DFT results

| Compound | Symmetry | System | Functional | Remark | Result |
|---|---|---|---|---|---|
| zinc-blende GaSb | F-43m | gallium vacancy complexed with an antimony vacancy, in its lowest form at each charge | r2SCAN meta-GGA | not checked against measurements | defect relaxation volume in charge state -2 at EF = E_VBM -36.6 Å^3; trace of the relaxation volume tensor for q = -2, EF at the CBM -81.8 Å^3; minimum dE_f/dε over defect orientations for biaxial tensile strain in the (001) plane, q = -2, EF at the VBM 107 meV/%; upper bound over defect orientations of the formation energy change per unit tensile biaxial strain in the (001) plane, charge -2, Fermi level at VBM 207 meV/%; rate of change of the formation energy with uniaxial-stress tensile strain along [110], q = -2, Fermi energy at the valence band edge, lowest value over orientations 46 meV/%; max. dE_f/dε over orientations (uniaxial stress ∥ [110], tensile ε > 0, q = -2, EF = E_VBM) 154 meV/% |
| sinoite (Si2N2O) | - | boron at the silicon position complexed with an oxygen vacancy, in its lowest form at each charge | DD-r2SCAN | not checked against measurements | relaxation volume of the defect with charge 0 -4.0 Å^3 |
| wurtzite ZnO | - | nitrogen at the oxygen position complexed with sulfur at the oxygen position, in its lowest form at each charge | DD-r2SCAN | not checked against measurements | defect relaxation volume in charge state -1 at EF = E_VBM 12.7 Å^3; trace of the relaxation volume tensor for q = -1, EF at the CBM 10.2 Å^3; linear strain dependence of the formation energy under in-plane biaxial tension on (001), defect charge -1, Fermi level pinned at the valence band edge -113 meV/%; rate of change of the formation energy with uniaxial-stress tensile strain along [100], q = -1, Fermi energy at the valence band edge, lowest value over orientations -39 meV/%; max. dE_f/dε over orientations (uniaxial stress ∥ [100], tensile ε > 0, q = -1, EF = E_VBM) -27 meV/% |
| zinc-blende InP | F-43m | W on In's site, in its lowest form at each charge | HSE06 hybrid DFT | - | defect relaxation volume in charge state +1 at EF = E_VBM -7.4 Å^3; trace of the relaxation volume tensor for q = +1, EF at the CBM 6.8 Å^3; linear strain dependence of the formation energy under in-plane biaxial tension on (001), defect charge +1, Fermi level pinned at the valence band edge 30 meV/%; linear coefficient of E_f(ε) for uniaxial stress in the [110] direction, ε > 0 in tension, charge state +1, εF at the VBM 15 meV/% |
| Ni | Fm-3m | zinc on a lattice site complexed with a vacancy, in the lowest form on its migration path | DFT (PBEsol) | the same calculation in RPBE missed its lab check | relaxation volume ΔV_rel -1.8 Å^3 |
| wurtzite AlN | - | beryllium at the aluminum position complexed with magnesium at the aluminum position, in its lowest form at each charge | r2SCAN meta-GGA | not checked against measurements | defect relaxation volume in charge state -1 at EF = E_VBM 0.7 Å^3; trace of the relaxation volume tensor for q = -1, EF at the CBM -6.0 Å^3; linear strain dependence of the formation energy under in-plane biaxial tension on (001), defect charge -1, Fermi level pinned at the valence band edge -166 meV/%; rate of change of the formation energy with uniaxial-stress tensile strain along [100], q = -1, Fermi energy at the valence band edge, lowest value over orientations -60 meV/%; max. dE_f/dε over orientations (uniaxial stress ∥ [100], tensile ε > 0, q = -1, EF = E_VBM) -57 meV/% |
| 4H-SiC | P63mc | carbon on the silicon site complexed with carbon on the silicon site, in its lowest form at each charge | r2SCAN meta-GGA | not checked against measurements | defect relaxation volume in charge state +2 at EF = E_VBM -14.7 Å^3; trace of the relaxation volume tensor for q = +2, EF at the CBM -14.0 Å^3; linear strain dependence of the formation energy under in-plane biaxial tension on (001), defect charge +2, Fermi level pinned at the valence band edge 281 meV/%; rate of change of the formation energy with uniaxial-stress tensile strain along [100], q = +2, Fermi energy at the valence band edge, lowest value over orientations 57 meV/%; max. dE_f/dε over orientations (uniaxial stress ∥ [100], tensile ε > 0, q = +2, EF = E_VBM) 181 meV/% |
| C | Fd-3m | Al on C's site next to Mg on C's site, in its lowest form at each charge | HSE06 hybrid DFT | - | relaxation volume of the defect with charge 0 16.2 Å^3; (dE_f/dε_∥)_min over orientations, (001) biaxial strain, tension positive, q = 0 -879 meV/%; max. slope of formation energy vs. (001) biaxial tensile strain across orientational variants of the defect, charge 0 -818 meV/%; strain derivative of the defect formation energy for uniaxial stress along [110] (tensile strain positive), charge state 0, minimum over defect orientations -602 meV/%; dE_f/dε for uniaxial stress ∥ [110] (ε > 0 in tension, q = 0, max. over orientations) -268 meV/% |
| baddeleyite (ZrO2) | - | chlorine at the oxygen position complexed with yttrium at the zirconium position, in its lowest form at each charge | r2SCAN meta-GGA | not checked against measurements | relaxation volume of the defect with charge 0 7.8 Å^3; slope of the defect formation energy versus biaxial strain in the (001) plane (tensile positive) for charge state 0 -340 meV/%; formation energy change per unit tensile strain under [100] uniaxial stress, defect charge 0 -33 meV/% |
| low quartz (SiO2) | - | carbon at the oxygen position complexed with magnesium at the silicon position, in its lowest form at each charge | DD-r2SCAN | depends on the cell's size; not checked against measurements | defect relaxation volume in charge state -1 at EF = E_VBM 4.2 Å^3; trace of the relaxation volume tensor for q = -1, EF at the CBM -16.5 Å^3 |
| Si-I | - | selenium on a lattice site complexed with selenium on a lattice site, in its lowest form at each charge | r2SCAN meta-GGA | - | defect relaxation volume in charge state +1 at EF = E_VBM 10.7 Å^3; trace of the relaxation volume tensor for q = +1, EF at the CBM 7.9 Å^3; linear strain dependence of the formation energy under in-plane biaxial tension on (001), defect charge +1, Fermi level pinned at the valence band edge -82 meV/%; rate of change of the formation energy with uniaxial-stress tensile strain along [110], q = +1, Fermi energy at the valence band edge, lowest value over orientations -75 meV/%; max. dE_f/dε over orientations (uniaxial stress ∥ [110], tensile ε > 0, q = +1, EF = E_VBM) -2 meV/% |
| cubic BN | - | interstitial indium, in the lowest form on its migration path | DFT (PBEsol) | not checked against measurements | defect relaxation volume in charge state +1 at EF = E_VBM 26.3 Å^3; trace of the relaxation volume tensor for q = +1, EF at the CBM 26.7 Å^3 |
| monoclinic HfO2 | - | sulfur at the oxygen position complexed with scandium at the hafnium position, in its lowest form at each charge | DD-r2SCAN | not checked against measurements | defect relaxation volume in charge state +1 at EF = E_VBM 5.5 Å^3; trace of the relaxation volume tensor for q = +1, EF at the CBM 6.7 Å^3; linear strain dependence of the formation energy under in-plane biaxial tension on (001), defect charge +1, Fermi level pinned at the valence band edge -207 meV/%; linear coefficient of E_f(ε) for uniaxial stress in the [100] direction, ε > 0 in tension, charge state +1, εF at the VBM -39 meV/% |
| ZrHfO4 | Pc | lanthanum at the zirconium position complexed with an oxygen vacancy, an ordered alloy, in its lowest form at each charge | HSE06 hybrid DFT | not checked against measurements | defect relaxation volume in charge state -1 at EF = E_VBM 9.4 Å^3; trace of the relaxation volume tensor for q = -1, EF at the CBM 7.7 Å^3; linear strain dependence of the formation energy under in-plane biaxial tension on (001), defect charge -1, Fermi level pinned at the valence band edge -166 meV/%; linear coefficient of E_f(ε) for uniaxial stress in the [100] direction, ε > 0 in tension, charge state -1, εF at the VBM -21 meV/% |
| Ta | P42/mnm | interstitial carbon diffusion, at the highest saddle for diffusion in three dimensions, C next to 5 Ta | r2SCAN meta-GGA | rough, from a coarse k-mesh | relaxation volume ΔV_rel 7.5 Å^3 |
| diamond-cubic Ge | Fd-3m | interstitial vanadium, in its lowest form at each charge | r2SCAN meta-GGA | - | defect relaxation volume in charge state +1 at EF = E_VBM 12.4 Å^3; trace of the relaxation volume tensor for q = +1, EF at the CBM 19.9 Å^3; minimum dE_f/dε over defect orientations for biaxial tensile strain in the (001) plane, q = +1, EF at the VBM -87 meV/%; upper bound over defect orientations of the formation energy change per unit tensile biaxial strain in the (001) plane, charge +1, Fermi level at VBM -66 meV/%; rate of change of the formation energy with uniaxial-stress tensile strain along [110], q = +1, Fermi energy at the valence band edge, lowest value over orientations -42 meV/%; max. dE_f/dε over orientations (uniaxial stress ∥ [110], tensile ε > 0, q = +1, EF = E_VBM) -32 meV/% |
| hafnon (HfSiO4) | - | carbon at the oxygen position complexed with an oxygen vacancy, in the lowest form on its migration path | DFT (PBEsol) | a rival form or path lies close; not checked against measurements | defect relaxation volume in charge state -2 at EF = E_VBM 4.7 Å^3; trace of the relaxation volume tensor for q = -2, EF at the CBM -2.6 Å^3 |
| alpha-Al2O3 | R-3c | carbon at the aluminum position complexed with silicon at the aluminum position, in its lowest form at each charge | HSE06 hybrid DFT | not checked against measurements | defect relaxation volume in charge state +2 at EF = E_VBM -1.2 Å^3; trace of the relaxation volume tensor for q = +2, EF at the CBM 15.2 Å^3; linear strain dependence of the formation energy under in-plane biaxial tension on (001), defect charge +2, Fermi level pinned at the valence band edge 335 meV/%; linear coefficient of E_f(ε) for uniaxial stress in the [100] direction, ε > 0 in tension, charge state +2, εF at the VBM 117 meV/% |
| α-quartz GeO2 | - | interstitial molybdenum, in the lowest form on its migration path | DFT (PBEsol) | a rival form or path lies close; not checked against measurements | defect relaxation volume in charge state +2 at EF = E_VBM 23.7 Å^3; trace of the relaxation volume tensor for q = +2, EF at the CBM 33.7 Å^3 |
| monoclinic Ga2O3 | - | magnesium at the gallium position complexed with sulfur at the oxygen position, in its lowest form at each charge | r2SCAN meta-GGA | the pair may not be bound; not checked against measurements | defect relaxation volume in charge state -1 at EF = E_VBM 14.0 Å^3; trace of the relaxation volume tensor for q = -1, EF at the CBM 6.8 Å^3; linear strain dependence of the formation energy under in-plane biaxial tension on (001), defect charge -1, Fermi level pinned at the valence band edge -148 meV/%; linear coefficient of E_f(ε) for uniaxial stress in the [100] direction, ε > 0 in tension, charge state -1, εF at the VBM -13 meV/% |
| ZB GaAs | - | sulfur at the arsenic position complexed with a gallium vacancy, in its lowest form at each charge | HSE06 hybrid DFT | the spin is unsure | relaxation volume of the defect with charge 0 -14.1 Å^3; slope of the defect formation energy versus biaxial strain in the (001) plane (tensile positive) for charge state 0 73 meV/%; strain derivative of the defect formation energy for uniaxial stress along [110] (tensile strain positive), charge state 0, minimum over defect orientations 3 meV/%; dE_f/dε for uniaxial stress ∥ [110] (ε > 0 in tension, q = 0, max. over orientations) 68 meV/% |
| zircon (ZrSiO4) | - | phosphorus at the silicon position complexed with an oxygen vacancy, in its lowest form at each charge | r2SCAN meta-GGA | not checked against measurements | relaxation volume of the defect with charge 0 -0.8 Å^3 |
| cubic Y2O3 | - | beryllium at the yttrium position complexed with an yttrium vacancy, in the lowest form on its migration path | DFT (PBEsol) | the pair may not be bound; a rival form or path lies close; not checked against measurements | defect relaxation volume in charge state -4 at EF = E_VBM 9.1 Å^3; trace of the relaxation volume tensor for q = -4, EF at the CBM -7.3 Å^3 |
| AlTiN2 | I41/amd | interstitial argon, most stable site, Ar takes a site of N and pushes that atom out, Ar next to 3 Al and 5 N and 3 Ti, host N displaced off the lattice sites | r2SCAN meta-GGA | rough, from a coarse k-mesh | relaxation volume ΔV_rel 23.2 Å^3 |